Formula, Space group, Functional, Shear modulus G [GPa], Modulus of elasticity in tension [GPa]
ThCr2Si2-type ScCo2Si2, -, DFT-r2SCAN, 105, 263
LaNi2Al3, Cmcm, DFT-r2SCAN, 62, 155
Na5Ca2Al(PO4)4, Cc, DFT-r2SCAN, 33, 82
Ag2ZnMnO4, P2/c, r²SCAN+U, 40, 109
Ni8PdS8, Fm-3m, DFT-r2SCAN, 27, 75
Ga3AlO6, R-3, DFT-r2SCAN, 115, 296
rock-salt ThS, -, DFT-r2SCAN, 41, 110
Y3Ni2Zn9, Immm, DFT-r2SCAN, 34, 91